Calculated properties

1. C18H12N2Se2 (space group C2): r2SCAN+D3(BJ) average of the 2 shortest interatomic distances from the Se site 1.843 Å
2. C25H23NSe (space group C2): rVV10 average of the 2 shortest interatomic distances from the Se site 2.004 Å
3. Sr2GeO2Se2 (space group C2/m): r2SCAN average of the 2 shortest interatomic distances from the Se site 2.711 Å
4. C4H9PO4Se (space group Pc): HSE06+D3 average of the 2 shortest interatomic distances from the Se site 1.936 Å